DFT results

| crystal | space group | case | lab value | functional | ionization potential [eV] |
|---|---|---|---|---|---|
| CdS | P63/mmc | (11-20) surface, 11.5 Å film | CdS (P63mc): ionisation energy = 7.21 eV | DFT (LDA) | 6.33 |
| CaGa2As2(11-20) surface | R-3m | t_film = 4.0 Å | - | DFT-PBE | 4.07 |